the study of adsorption in HSE06+D4 (starting from r2SCAN's structures) gives the (100) surface of LiTi2S4 (space group C2/m) an energy of adsorption of OH from the D4-corrected HSE06 hybrid functional of 1.13 eV, an adsorption energy ΔE_Cl calculated with HSE06+D4 of -0.11 eV and a ΔΔE_ads(Cl − OH) with the D4-corrected HSE06 hybrid functional of -1.23 eV.
the study of adsorption in HSE06+D4 (starting from r2SCAN's structures) gives a (0001)-oriented surface of FeCuO3 (space group R-3) an energy of adsorption of OH from the D4-corrected HSE06 hybrid functional of 1.75 eV.